Simulation summary

Q: What does PET-MAD-S 1.6 (machine-learned potential) give for Li2CdSiS4 (space group No. 121)?
A: The shear modulus (Hill average) is 20.09 GPa, the Young's modulus (Hill average) is 52.53 GPa, the elastic constant C11 is 69.65 GPa, the elastic constant C12 is 45.47 GPa, the elastic constant C13 is 33.89 GPa and the elastic constant C33 is 52.80 GPa.

Task: estimate the SevenNet-l3i5 (machine-learned potential) result for PdCN2 (space group P63/mmc).
Answer: shear modulus (Hill average) 30.78 GPa, Young's modulus (Hill average) 85.42 GPa, highest zone-centre vibration of the computed cell 2006 cm⁻¹, Poisson's ratio (Hill average) 0.388, longitudinal speed of sound in a polycrystal 5.697 km/s and transverse speed of sound in a polycrystal 2.440 km/s

Q: What does PET-OMat-S (machine-learned potential) give for Ga4P3N (space group No. 221) (in the Ga4As3N lattice)?
A: The shear modulus (Hill average) is 32.15 GPa, the Young's modulus (Hill average) is 79.18 GPa, the elastic constant C11 is 89.70 GPa, the elastic constant C12 is 28.87 GPa, the elastic constant C44 is 33.36 GPa and the Poisson's ratio (Hill average) is 0.232.

Q: What does SevenNet-l3i5+D3(BJ) (machine-learned potential) give for LuInCl2Br4 (space group C2)?
A: The shear modulus (Hill average) is 6.33 GPa, the Young's modulus (Hill average) is 16.32 GPa and the Poisson's ratio (Hill average) is 0.290.

Q: What does GFN1-xTB (tight binding) give for In8N7Sb (space group No. 115)?
A: The shear modulus (Hill average) is 12.17 GPa, the Young's modulus (Hill average) is 34.50 GPa, the elastic constant C11 is 100.2 GPa, the elastic constant C12 is 53.58 GPa, the elastic constant C13 is 56.50 GPa and the elastic constant C33 is 94.63 GPa.

Q: What does SevenNet-0+D3(BJ) (machine-learned potential) give for CdInBiTe (space group No. 160)?
A: The shear modulus (Hill average) is 8.39 GPa, the Young's modulus (Hill average) is 23.49 GPa, the elastic constant C11 is 49.96 GPa, the elastic constant C12 is 32.74 GPa, the elastic constant C13 is 32.17 GPa and the elastic constant C33 is 57.55 GPa.

Q: What does PET-OMat-S (machine-learned potential) give for In7NAs6 (space group No. 160)?
A: The shear modulus (Hill average) is 24.12 GPa, the Young's modulus (Hill average) is 62.65 GPa, the elastic constant C11 is 84.33 GPa, the elastic constant C12 is 37.62 GPa, the elastic constant C13 is 29.78 GPa and the elastic constant C33 is 105.0 GPa.

Task: estimate the GFN1-xTB (tight binding) result for MoRu8 (space group No. 139).
Answer: shear modulus (Hill average) 120.6 GPa, Young's modulus (Hill average) 297.4 GPa, elastic constant C11 378.9 GPa, elastic constant C12 53.71 GPa, elastic constant C13 126.9 GPa and elastic constant C33 299.6 GPa

Task: estimate the PET-OMat-S (machine-learned potential) result for Sr2TiRuO6 (space group No. 225).
Answer: shear modulus (Hill average) 92.90 GPa, Young's modulus (Hill average) 236.7 GPa, elastic constant C11 314.2 GPa, elastic constant C12 104.5 GPa, elastic constant C44 85.68 GPa and Poisson's ratio (Hill average) 0.274

Experimentally, Mg2GeO4 (spinel, Fd-3m) has a shear modulus of 110 GPa (single crystal, 298 K).
Task: estimate the SevenNet-l3i5 (machine-learned potential) result for Mg2GeO4 (space group I-42d).
Answer: shear modulus (Hill average) 38.70 GPa, Young's modulus (Hill average) 102.2 GPa, elastic constant C11 117.9 GPa, elastic constant C12 82.53 GPa, elastic constant C13 76.94 GPa and elastic constant C33 143.2 GPa

Task: estimate the MACE-MPA-0 (machine-learned potential) result for Mg2TiGeO6 (space group No. 12).
Answer: shear modulus (Hill average) 54.12 GPa, Young's modulus (Hill average) 146.2 GPa, Poisson's ratio (Hill average) 0.351, longitudinal speed of sound in a polycrystal 7.216 km/s, transverse speed of sound in a polycrystal 3.459 km/s and elastic Debye temperature 542.4 K

Task: estimate the r²SCAN result for Mg6Te5Se (space group C2/m).
Answer: shear modulus (Hill average) 35.42 GPa, Young's modulus (Hill average) 86.70 GPa, Poisson's ratio (Hill average) 0.224, longitudinal speed of sound in a polycrystal 4.591 km/s and transverse speed of sound in a polycrystal 2.738 km/s

Task: estimate the MACE-MPA-0 (machine-learned potential) result for Mg4CuO5 (space group No. 87).
Answer: shear modulus (Hill average) 80.06 GPa, Young's modulus (Hill average) 205.1 GPa, elastic constant C11 241.7 GPa, elastic constant C12 113.6 GPa, elastic constant C13 111.3 GPa and elastic constant C33 248.2 GPa

Q: What does MACE-MPA-0 (machine-learned potential) give for Bi6O8Se (space group No. 148)?
A: The shear modulus (Hill average) is 17.78 GPa, the Young's modulus (Hill average) is 43.46 GPa, the elastic constant C11 is 66.66 GPa, the elastic constant C12 is 15.60 GPa, the elastic constant C13 is 11.90 GPa and the elastic constant C33 is 34.70 GPa.

Task: estimate the EAM (force field) result for TaCu5 (space group P-62m).
Answer: shear modulus (Hill average) 51.17 GPa, Young's modulus (Hill average) 136.2 GPa, elastic constant C11 200.8 GPa, elastic constant C12 108.7 GPa, elastic constant C13 81.75 GPa and elastic constant C33 265.3 GPa

Task: estimate the MACE-MPA-0 (machine-learned potential) result for Mg3Y4Fe2 (space group P2/m).
Answer: shear modulus (Hill average) 23.24 GPa, Young's modulus (Hill average) 58.40 GPa, Poisson's ratio (Hill average) 0.257, longitudinal speed of sound in a polycrystal 4.193 km/s, transverse speed of sound in a polycrystal 2.399 km/s and elastic Debye temperature 272.6 K

Task: estimate the PET-OMat-S (machine-learned potential) result for WCo4Al5 (space group P4/mmm).
Answer: shear modulus (Hill average) 93.80 GPa, Young's modulus (Hill average) 240.2 GPa, elastic constant C11 283.2 GPa, elastic constant C12 133.0 GPa, elastic constant C13 145.0 GPa and elastic constant C33 233.1 GPa

Task: estimate the MEAM (force field) result for Fe2Co2Ni5 (space group C2/m).
Answer: shear modulus (Hill average) 83.16 GPa, Young's modulus (Hill average) 218.2 GPa, Poisson's ratio (Hill average) 0.312, longitudinal speed of sound in a polycrystal 5.953 km/s, transverse speed of sound in a polycrystal 3.111 km/s and elastic Debye temperature 462.7 K

Task: estimate the SevenNet-0 (machine-learned potential) result for Sr4Ga3Ge (space group Pmm2).
Answer: shear modulus (Hill average) 10.71 GPa, Young's modulus (Hill average) 28.51 GPa, Poisson's ratio (Hill average) 0.331, longitudinal speed of sound in a polycrystal 3.161 km/s, transverse speed of sound in a polycrystal 1.588 km/s and elastic Debye temperature 168.9 K

Task: estimate the SevenNet-0 (machine-learned potential) result for CoMn7 (space group No. 225) (remark: not the ground state).
Answer: shear modulus (Hill average) 53.83 GPa, Young's modulus (Hill average) 151.1 GPa, elastic constant C11 289.7 GPa, elastic constant C12 247.2 GPa, elastic constant C44 98.35 GPa and Poisson's ratio (Hill average) 0.404

Task: estimate the rVV10 result for C10H10Au2Cl2N2S2 (space group No. 2).
Answer: shear modulus (Hill average) 3.62 GPa, Young's modulus (Hill average) 10.01 GPa and Poisson's ratio (Hill average) 0.384

Task: estimate the MACE-MPA-0 (machine-learned potential) result for Ru4CuAl3 (space group No. 123).
Answer: shear modulus (Hill average) 107.3 GPa, Young's modulus (Hill average) 272.9 GPa, elastic constant C11 350.7 GPa, elastic constant C12 108.8 GPa, elastic constant C13 140.2 GPa and elastic constant C33 310.4 GPa

Task: estimate the PET-MAD-S 1.6+D3(BJ) (machine-learned potential) result for C2N2Te4 (space group P21/c).
Answer: shear modulus (Hill average) 4.50 GPa, Young's modulus (Hill average) 11.74 GPa and Poisson's ratio (Hill average) 0.304

Task: estimate the MACE-MPA-0 (machine-learned potential) result for V3InN (space group Cmcm).
Answer: shear modulus (Hill average) 47.15 GPa, Young's modulus (Hill average) 128.6 GPa, Poisson's ratio (Hill average) 0.363, longitudinal speed of sound in a polycrystal 5.612 km/s, transverse speed of sound in a polycrystal 2.599 km/s and elastic Debye temperature 366.9 K

Q: What does PET-OMat-S (machine-learned potential) give for Hf15Ru (space group Pm-3m)?
A: The shear modulus (Hill average) is 32.74 GPa, the Young's modulus (Hill average) is 88.10 GPa, the elastic constant C11 is 124.4 GPa, the elastic constant C12 is 80.24 GPa, the elastic constant C44 is 42.64 GPa and the Poisson's ratio (Hill average) is 0.345.

Q: What does PET-OMAD-S (machine-learned potential) give for Zr4GaB (space group No. 124)?
A: The shear modulus (Hill average) is 44.81 GPa, the Young's modulus (Hill average) is 117.5 GPa, the elastic constant C11 is 152.8 GPa, the elastic constant C12 is 83.17 GPa, the elastic constant C13 is 84.54 GPa and the elastic constant C33 is 127.8 GPa.

Task: estimate the PET-MAD-S 1.6 (machine-learned potential) result for SrLa2Al2Ge4 (space group No. 2) (P-1 configuration).
Answer: shear modulus (Hill average) 30.57 GPa, Young's modulus (Hill average) 78.52 GPa, highest zone-centre vibration of the computed cell 314.5 cm⁻¹, energy relative to the Cm order -0.467 meV/atom, Poisson's ratio (Hill average) 0.284 and longitudinal speed of sound in a polycrystal 4.265 km/s

Q: What does PET-OMat-S (machine-learned potential) give for ScRuCuSn (space group No. 216)?
A: The shear modulus (Hill average) is 27.09 GPa, the Young's modulus (Hill average) is 76.00 GPa, the elastic constant C11 is 139.0 GPa, the elastic constant C12 is 126.0 GPa, the elastic constant C44 is 62.44 GPa and the Poisson's ratio (Hill average) is 0.403.

Task: estimate the PET-OMat-S+D3(BJ) (machine-learned potential) result for SiCl4 (space group No. 217).
Answer: shear modulus (Hill average) 3.01 GPa, Young's modulus (Hill average) 7.27 GPa, elastic constant C11 6.02 GPa, elastic constant C12 3.19 GPa, elastic constant C44 4.97 GPa and Poisson's ratio (Hill average) 0.207

Q: What does EAM (force field) give for FeNi6 (space group R-3m)?
A: The shear modulus (Hill average) is 75.51 GPa, the Young's modulus (Hill average) is 197.1 GPa, the elastic constant C11 is 303.7 GPa, the elastic constant C12 is 116.2 GPa, the elastic constant C13 is 87.75 GPa and the elastic constant C33 is 327.4 GPa.

Q: What does PET-MAD-S 1.6 (machine-learned potential) give for CaCuAs (space group No. 189)?
A: The shear modulus (Hill average) is 40.37 GPa, the Young's modulus (Hill average) is 100.2 GPa, the energy relative to the P63/mmc structure is 113.8 meV/atom, the Poisson's ratio (Hill average) is 0.241, the longitudinal speed of sound in a polycrystal is 4.755 km/s and the transverse speed of sound in a polycrystal is 2.778 km/s.

Q: What does PET-OMat-S+D3(BJ) (machine-learned potential) give for MgVI4 (space group No. 10)?
A: The shear modulus (Hill average) is 11.38 GPa, the Young's modulus (Hill average) is 29.13 GPa and the Poisson's ratio (Hill average) is 0.280.